First-principles data

At the HSE06+BSE level, SO2Cl2 [Fdd2, no. 43] (under 1 GPa pressure) shows an exciton binding energy (lowest direct state) of 2.836 eV, an optical gap (lowest bright exciton) of 4.859 eV and a n at 589 nm including e–h interaction of 1.764.
According to rev-vdW-DF2, C2F4 [P21/c, no. 14] (under 2 GPa pressure) has an average volume per atom of 11 Å³ per atom.
According to TPSS, ZnPt3Sc4 [P4/mmm, no. 123] has an electronic DOS in a window of about ±0.2 eV centered on the Fermi energy of 0.582 states/eV per atom.
At the SevenNet-l3i5 (machine-learned potential) level, SnGeTe2 [P4/mmm, no. 123] shows a Hill-averaged shear modulus GH of 27.75 GPa, a VRH Young's modulus of 69.25 GPa, a C11 of 80.96 GPa, a C12 of 50.31 GPa, a C13 of 3.94 GPa and a C33 of 133.8 GPa.
According to PBEsol+SOC, Mn3PbGe2 [P6/mmm] has a magnetization M of 1.0 Bohr magnetons per atom.
At the BLYP level, Zn5MgS4Se2 [P3m1, no. 156] (under 2 GPa pressure) shows a computed minimum direct energy gap of 1.688 eV.
At the rVV10 level, C10H4Bi2S2 [P21/c, no. 14] shows an average volume per atom of 14 Å³ per atom.
According to WC, WRhNi2 [I4/mmm] (-1.5% biaxial strain in the (100) plane) (remark: doubtful: the average over energy may be far from the value at the Fermi level itself, and can even change the other way) has an electronic DOS in a window of about ±0.2 eV centered on the Fermi energy of 0.716 states/eV per atom.